DFT results

According to r2SCAN's bands and phonons, by Fröhlich's formula, Ba3PO2N2H [C2/c, monoclinic] has a Fröhlich α (electron or hole, whichever is larger) with r2SCAN phonons of 4.8.
According to r2SCAN's bands and phonons, by Fröhlich's formula, MgSm2SiO6 [P21/c, monoclinic] has a Fröhlich α (electron or hole, whichever is larger) with r2SCAN phonons of 4.6.